{"formula": "FeRh2Se4", "sg": "No. 8", "xc": "r²SCAN", "logarithmic volume derivative of the magnetic moment": 0.44, "modulus of hydrostatic compression [GPa]": 91.7}
{"formula": "HfMoCr", "sg": "No. 74", "xc": "r²SCAN", "logarithmic volume derivative of the magnetic moment": 4.44, "modulus of hydrostatic compression [GPa]": 150}
{"formula": "Sr2NiRh", "sg": "No. 160", "xc": "r2SCAN+rVV10", "logarithmic volume derivative of the magnetic moment": -1.58, "modulus of hydrostatic compression [GPa]": 25.5}
{"formula": "W17O47", "sg": "No. 10", "xc": "r2SCAN+U", "logarithmic volume derivative of the magnetic moment": -0.04, "modulus of hydrostatic compression [GPa]": 174}
{"formula": "Y4Zn2S", "sg": "No. 12", "xc": "r²SCAN", "logarithmic volume derivative of the magnetic moment": 0.55, "modulus of hydrostatic compression [GPa]": 64.4}
{"formula": "Sr2NiSbO6", "sg": "C2/m", "xc": "r2SCAN+U", "logarithmic volume derivative of the magnetic moment": 2.31, "modulus of hydrostatic compression [GPa]": 133}
{"formula": "Mn6AlSi", "sg": "P4/mmm", "xc": "r²SCAN", "logarithmic volume derivative of the magnetic moment": 1.03, "modulus of hydrostatic compression [GPa]": 105}
{"formula": "MnNiIrAl", "sg": "No. 216", "xc": "r²SCAN", "logarithmic volume derivative of the magnetic moment": 0.32, "modulus of hydrostatic compression [GPa]": 199}
{"formula": "Ba3YSn2O9", "sg": "No. 164", "xc": "r²SCAN", "logarithmic volume derivative of the magnetic moment": 0.28, "modulus of hydrostatic compression [GPa]": 137}
{"formula": "Ca3Ni2O7", "sg": "Cmc21", "xc": "r2SCAN+U", "logarithmic volume derivative of the magnetic moment": 7.28, "modulus of hydrostatic compression [GPa]": 123}
{"formula": "Ni3Sb(PO4)4", "sg": "No. 6", "xc": "r2SCAN+U", "logarithmic volume derivative of the magnetic moment": 0.39, "modulus of hydrostatic compression [GPa]": 66.0}
{"formula": "Ba3Zn4Si2", "sg": "No. 12", "xc": "r²SCAN", "logarithmic volume derivative of the magnetic moment": 3.18, "modulus of hydrostatic compression [GPa]": 41.3}
{"formula": "NbWCr4", "sg": "No. 216", "xc": "r²SCAN", "logarithmic volume derivative of the magnetic moment": 5.52, "modulus of hydrostatic compression [GPa]": 267}
{"formula": "Co2Ge", "sg": "No. 129", "xc": "r²SCAN", "logarithmic volume derivative of the magnetic moment": 2.15, "modulus of hydrostatic compression [GPa]": 150}
{"formula": "SrFe2P2", "sg": "No. 139", "xc": "r²SCAN", "logarithmic volume derivative of the magnetic moment": 1.28, "modulus of hydrostatic compression [GPa]": 60.4}
{"formula": "LaCo2Ge2", "sg": "I4/mmm", "xc": "r²SCAN", "logarithmic volume derivative of the magnetic moment": 2.12, "modulus of hydrostatic compression [GPa]": 104}
{"formula": "La21Mn8C12Bi7", "sg": "Fm-3m", "xc": "r²SCAN", "logarithmic volume derivative of the magnetic moment": 1.60, "modulus of hydrostatic compression [GPa]": 54.8}
{"formula": "Ca4LaMg5", "sg": "P4/mmm", "xc": "r²SCAN", "logarithmic volume derivative of the magnetic moment": 1.25, "modulus of hydrostatic compression [GPa]": 27.5}
{"formula": "Sc7Cu2Te2", "sg": "No. 44", "xc": "r²SCAN", "logarithmic volume derivative of the magnetic moment": 1.41, "modulus of hydrostatic compression [GPa]": 73.8}
{"formula": "Sc3Zr", "sg": "No. 59", "xc": "r²SCAN", "logarithmic volume derivative of the magnetic moment": 1.09, "modulus of hydrostatic compression [GPa]": 64.7}
{"formula": "Pd", "sg": "No. 166", "xc": "r²SCAN", "logarithmic volume derivative of the magnetic moment": 0.18, "modulus of hydrostatic compression [GPa]": 182, "measured": "Pd (Fm-3m): bulk modulus 180.8 GPa (298 K, isothermal)"}
{"formula": "half-Heusler TiFeSb", "xc": "r²SCAN", "logarithmic volume derivative of the magnetic moment": 2.63, "modulus of hydrostatic compression [GPa]": 101}
{"formula": "TiV5Pd2", "sg": "P-4m2", "xc": "r²SCAN", "logarithmic volume derivative of the magnetic moment": 5.86, "modulus of hydrostatic compression [GPa]": 165}
{"formula": "TiPd4Zn5", "sg": "No. 123", "xc": "r²SCAN", "logarithmic volume derivative of the magnetic moment": 1.61, "modulus of hydrostatic compression [GPa]": 146}